First-principles data

1. Th2P2SeS in P21/m, at 3 GPa: r2SCAN a-axis length 8.041 Å, b-axis lattice constant 3.991 Å, lattice parameter c 8.207 Å, crystal density 8.033 g cm⁻³, average nearest-neighbor distance 2.839 Å